First-principles data

Crystal; Symmetry; Method; Remark; Result
Cd4BeTe5; R3m; HSE06; -; "computed smallest direct band-gap energy E_g,dir 1.78 eV; computed E_g^SOC 1.48 eV"
CrHf7Zr8O32; I-42m; r2SCAN; the magnetic order is undecided; net magnetization 0.04 μB per atom